Compound	Space group	System	Method	Result
Ga4SeS3	P3m1	-	PBE	electron effective mass 0.17 m_e
CaCN2	R-3m	+1.5% shear strain between [0001] and [1-100]	HSE06@PBE	calculated band gap 4.74 eV
A15 Mo₃Ge	Pm3̄n	-	AM05	density of states within about 0.2 eV of the Fermi level 0.517 states/eV per atom
F3 Lu1	P3̄m1	(0001)-plane biaxial strain: +1.2%	PBE	volume 14.1 Å³/atom
TiCoCuAg	P4mm	-	PET-OMat-S (machine-learned potential)	shear modulus (Hill average) 35.61 GPa; Young's modulus (Hill average) 97.59 GPa; elastic constant C11 154.2 GPa; elastic constant C12 131.9 GPa; elastic constant C13 112.2 GPa; elastic constant C33 128.6 GPa
Lu1 O7 Sc1 Ti2	C2/m	-	PBE	hole mass (harmonic mean over directions) 1.358 m_e
Ga1 N4 Sc1 Y2	P2/m	-	PET-OMAD-S+D3(BJ) (machine-learned potential)	volume 12.1 Å³/atom
Hf1 V1	P6̄m2	under 5 GPa pressure	LDA (VWN)	calculated band gap 0.00 eV
Co5 Ni4 Pt1	P3m1	-	EAM (force field)	lowest optical phonon at the zone centre (negative if imaginary) 35.08 cm⁻¹
Mg3 O4 Zn1	Pmmm	-	r2SCAN+rVV10	calculated band gap 3.47 eV
As1 Bi1 Ni2 Zn2	P4mm	-	PBEsol	density of states within about 0.2 eV of the Fermi level 0.436 states/eV per atom
InBNP	P3m1	-	PET-MAD-S 1.6+D3(BJ) (machine-learned potential)	shear modulus (Hill average) 56.10 GPa; Young's modulus (Hill average) 148.4 GPa; elastic constant C11 252.0 GPa; elastic constant C12 74.47 GPa; elastic constant C13 61.24 GPa; elastic constant C33 367.5 GPa